CuTlSSe (space group I212121); r2SCAN meta-GGA; enthalpy of formation -0.3 eV/atom
Al2InP3 (space group P6322, hexagonal); PET-OMat-S (machine-learned potential); enthalpy of formation -0.1 eV/atom
InGeTe (space group R-3m, rhombohedral); DFT-LDA; enthalpy of formation -0.2 eV/atom
KTl2InF4 (space group Pm, monoclinic); MS0; enthalpy of formation -1.9 eV/atom
AlB4P5 (space group R3m); DFT-LDA; enthalpy of formation -0.3 eV/atom
CdGa2SnAs4 (space group I-42m, tetragonal); vdW-DF3-opt2; enthalpy of formation -0.2 eV/atom
LaTeF (space group P63/mmc); AM05; enthalpy of formation -2.7 eV/atom
TlInBr2Cl (space group P1, triclinic); r2SCAN meta-GGA; enthalpy of formation -1.1 eV/atom
LaSc5N6 (space group P-3m1, trigonal); HSE06 hybrid DFT; enthalpy of formation -1.9 eV/atom
Ca2YS3 (space group P-3m1, trigonal); OFR2 (remark: doubtful: it includes the strain energy of another functional's geometry); enthalpy of formation -2.3 eV/atom
HfWS2Te2 (space group P3m1); rVV10; enthalpy of formation -0.7 eV/atom
HfZrMn2Fe2P4 (space group C222); AM05; enthalpy of formation -1.0 eV/atom
InAl2Ga2As5 (space group Imm2, orthorhombic); PET-MAD-S 1.6 (machine-learned potential); enthalpy of formation -0.5 eV/atom
kagome-staircase Ni3V2O8; N12; enthalpy of formation -1.5 eV/atom
Ti2V3C4 (space group C2/m, monoclinic); PET-OMAD-S (machine-learned potential); enthalpy of formation -0.7 eV/atom
TiCu5 (space group F-43m, cubic); MACE-MPA-0 (machine-learned potential); enthalpy of formation 0.0 eV/atom
Au2Ag8InSb (space group C2/m, monoclinic); MACE-MPA-0 (machine-learned potential); enthalpy of formation 0.0 eV/atom
BaAl2S4 (space group I422, tetragonal); DFT (PBEsol); enthalpy of formation -1.5 eV/atom
BeMgSn2As4 (space group I-4, tetragonal); DFT (PBEsol); enthalpy of formation -0.2 eV/atom
Ga2B2P3Sb (space group R3m, rhombohedral); DFT (PBEsol); enthalpy of formation -0.1 eV/atom
Al4GaP4As (space group Imm2, orthorhombic); DFT (PBEsol); enthalpy of formation -0.5 eV/atom
NaMgHgSb (space group F-43m, cubic); DFT (PBEsol); enthalpy of formation -0.3 eV/atom
Li2Ga2S3Se (space group C2, monoclinic); DFT-LDA; enthalpy of formation -1.1 eV/atom
In2Ge2Ga2TeSe5 (space group Amm2, orthorhombic); DFT (PBEsol); enthalpy of formation -0.3 eV/atom